Simulation summary

1. tetragonal SnPt4Sc5 (space group No. 123): r²SCAN+rVV10 density of states within about 0.2 eV of the Fermi energy 0.560 states/eV per atom
2. monoclinic Bi4Ag2Ba3 (space group No. 12): PET-MAD-S 1.6 (machine-learned potential) (remark: without LO-TO splitting) highest-frequency Γ mode without LO–TO splitting 124 cm⁻¹